1. gaseous In(OH)(Me-amd)2, name: bis(N,N'-dimethylacetamidinato)(hydroxo)indium: ωB97X-D3(BJ) In–O separation 2.007 angstrom, minimum In–N distance between central atom and ligand 2.184 angstrom, largest In–N separation between centre and ligand 2.254 angstrom, smallest angle subtended at indium by two bonded nitrogen atoms 60 degrees, maximum N–In–N valence angle 146 degrees, minimum bond angle θ(N–In–O) 106 degrees